First-principles data

AlCuSe4Zn2 (I-42m, No. 121) by DFT-r2SCAN -> hole effective mass (harmonic mean over directions) 0.441 m₀
ordered Ga0.75Al0.25P0.75Sb0.25 (Amm2, No. 38) by DFT-PBEsol -> hole effective mass (harmonic mean over directions) 0.160 m₀, isotropic shear modulus μ (Hill approximation) 43.81 GPa, Hill Young's modulus EH 109.9 GPa, Voigt-Reuss-Hill Poisson ratio ν_VRH 0.254, Vickers hardness (empirical model) 6.615 GPa